CoAl6Ge2 (P-62m) was studied in PBEsol+DMFT, where its calculated band gap equals 0.00 eV. A neutral P_Ga center (site 1 of 2) in InGa6P7 (R3) (supercell of 28 atoms) was studied in HSE, where its calculated largest Eg near the Fermi energy equals 1.061 eV and its calculated occupied-unoccupied gap equals 0.746 eV. Within r²SCAN, the (001) surface of Pd4Ag (Immm) (slab thickness = 13.8 Å) is found to have a surface energy per unit area of 1.82 J m-2. Within HSE, an Ir_Si center in ditantalum silicide (I4/mcm) (1 in every 8 substituted) is found to have a density of states N(E) averaged over approximately EF ± 0.4 eV of 0.420 states/eV per atom. Cd substituting for Al in YPt2Al3 (P6/mmm) (1 in 18) was studied in r²SCAN, where its density of states N(E) averaged over approximately EF ± 0.4 eV equals 0.375 states/eV per atom. Within LDA, a neutral Vac_Ti center (site 1 of 2) in Ti3InS6 (R-3) (pure-element reservoirs, 40-atom supercell) (remark: doubtful: it includes the strain energy of another functional's geometry) is found to have a defect formation enthalpy ΔHf of 5.39 eV. Within GGA-PBEsol, CrVP2O8F2 (P-1) is found to have a largest local magnetic moment (spin contribution) of 2.209 Bohr magnetons. Within HSE12, the (010) surface of Mg2Zn2S3Te (Cm) (slab thickness = 4.0 Å) is found to have a calculated minimum vertical band gap of 4.362 eV. The (11-20) surface of LiCrSe2 (P-3m1) (slab thickness = 10.9 Å) was studied in MS0 (remark: doubtful: it includes the strain energy of another functional's geometry), where its surface energy per unit area equals 0.83 J m-2. Within GGA-PBEsol, W2FeB2 (P4/mbm) is found to have a density of states N(E) averaged over approximately EF ± 0.4 eV of 0.520 states/eV per atom, a spin polarisation in the vicinity of the Fermi level of -32.71 % and a largest local magnetic moment (spin contribution) of 1.506 Bohr magnetons. Within r²SCAN+SOC, LaY2Ni4Zn2 (C2/m) is found to have a density of states N(E) averaged over approximately EF ± 0.4 eV of 0.658 states/eV per atom. Within GGA-PBEsol, the (100) surface of SrCo2PAs (I4mm) (slab thickness = 7.6 Å) is found to have a work function Φ of 4.03 eV.